Computed values

Task: estimate the r²SCAN result for Ge on C's site in 3C-SiC (F-43m) (charge +2, 2 unpaired electrons) (remark: rough, as its electronic state depends on the k-points).
Answer: on-site IFC of Ge (softest axis) 17.1 eV/Å², on-site force constant of Ge along the intermediate principal axis 17.1 eV/Å² and on-site IFC of Ge (stiffest axis) 25.6 eV/Å²